First-principles data

Formula; Space group; System; Functional; Result
MoNiAu₂(110) surface; P4mm; slab thickness = 5.8 Å; PBEsol; density of electronic states g(E) within roughly 0.2 eV on either side of the Fermi level 1.000 states/eV per atom
MnNi₃Ga₂(101̄0) surface; P3̄m1; slab thickness = 10.5 Å; HSE06; "density of electronic states g(E) within roughly 0.2 eV on either side of the Fermi level 0.288 states/eV per atom; spin polarization near the Fermi level 2.42 %; largest atomic spin magnetic moment 4.084 μB"